DFT results

We ran BEEF-vdW on TiAsTe4 in P2/m and found that its ΔE_f is -0.27 eV per atom.
We ran r2SCAN on B₂SbAs in No. 8 (Cm configuration, 44% heteroatomic pairs) and found that its ΔE_f is 0.18 eV per atom.
When AgLaSe in No. 129 is calculated with MS2 (remark: doubtful: it includes the strain energy of another functional's geometry), the ΔE_f is -0.88 eV per atom.
When FeGe₂C₆P₆ in No. 162 is calculated with r2SCAN+rVV10, the ΔE_f is 1.15 eV per atom.
We ran r2SCAN on SnTaS₃Se in No. 6 (remark: doubtful: it includes the strain energy of another functional's geometry) and found that its ΔE_f is -0.76 eV per atom.
When In₂CdS₄ in No. 160 is calculated with PET-OMAD-S+D3(BJ) (machine-learned potential), the ΔE_f is -0.61 eV per atom.
We ran TM on MnFe₂ in No. 164 and found that its ΔE_f is 0.07 eV per atom.
We ran r2SCAN on PtTiSr₂O₆ in No. 124 and found that its ΔE_f is -2.58 eV per atom.
When YBrClI in No. 2 is calculated with r2SCAN, the ΔE_f is -2.21 eV per atom.
We ran r2SCAN on Al₇InAs₇P in No. 8 and found that its ΔE_f is -0.60 eV per atom.
When PbZnCu₄ in No. 2 is calculated with PBEsol, the ΔE_f is 0.11 eV per atom.
When Pb₆Sr₂RaAs₆ in No. 162 is calculated with SCAN (remark: doubtful: it includes the strain energy of another functional's geometry), the ΔE_f is -0.47 eV per atom.
We ran PET-OMAD-S+D3(BJ) (machine-learned potential) on SnHf₄S₇Se₃ in No. 156 and found that its ΔE_f is -1.38 eV per atom.
When Sc₂Rb₂P₂S in No. 139 is calculated with HSE06 (remark: doubtful: it includes the strain energy of another functional's geometry), the ΔE_f is -1.09 eV per atom.
We ran vdW-DF3-opt1 on Hg2Zn3Te5 in R3m (remark: doubtful: it includes the strain energy of another functional's geometry) and found that its ΔE_f is -0.24 eV per atom.
We ran TM on Pb₃Ca₂O₈ in No. 12 (remark: doubtful: it includes the strain energy of another functional's geometry) and found that its ΔE_f is -1.65 eV per atom.
We ran r2SCAN on GaTi₂Mg in No. 119 and found that its ΔE_f is -0.10 eV per atom.
We ran PBEsol on CsRbCu2SSe in Amm2 and found that its ΔE_f is -0.71 eV per atom.
We ran PBE+U on Co₃BSbO₇ in No. 8 and found that its ΔE_f is -1.72 eV per atom.
We ran rev-vdW-DF2 on Pt₆CrNb in No. 123 (remark: doubtful: it includes the strain energy of another functional's geometry) and found that its ΔE_f is -0.44 eV per atom.
When Ba5As2OSe in P4/mmm is calculated with revTPSS (remark: doubtful: it includes the strain energy of another functional's geometry), the ΔE_f is -1.68 eV per atom.
When GaRhLa in No. 189 is calculated with PBEsol, the ΔE_f is -0.79 eV per atom.
We ran HSE06 on IrInF6 in R-3m and found that its ΔE_f is -1.91 eV per atom.
When FeMgRbCsH₆ in No. 156 is calculated with PET-OMat-S (machine-learned potential), the ΔE_f is -0.25 eV per atom.
When PtCo4Ni3 in Pmm2 is calculated with SevenNet-0 (machine-learned potential), the ΔE_f is 0.02 eV per atom.
We ran PBEsol+D3(BJ) on In6AlAs7 in R3m (remark: doubtful: it includes the strain energy of another functional's geometry) and found that its ΔE_f is -0.16 eV per atom.
We ran HSE06 on NbCa₂O₄ in No. 139 (remark: doubtful: it includes the strain energy of another functional's geometry) and found that its ΔE_f is -2.85 eV per atom.
We ran PET-OMat-S (machine-learned potential) on CrZr₂TiN₄ in No. 160 and found that its ΔE_f is -1.43 eV per atom.
We ran TM on Hg₄SSe₂Te in No. 121 and found that its ΔE_f is -0.10 eV per atom.
We ran HSE06 on GaZn₂Au in No. 123 (remark: doubtful: it includes the strain energy of another functional's geometry) and found that its ΔE_f is -0.12 eV per atom.
We ran PBEsol on Ni₂CoSi₂ in No. 139 and found that its ΔE_f is -0.18 eV per atom.
We ran r2SCAN on AlSnGaNi₂ in No. 11 and found that its ΔE_f is -0.36 eV per atom.